Calculated properties

## In2O4SnZn [P-3m1]
PBEsol results
formation energy: -1.09 eV per atom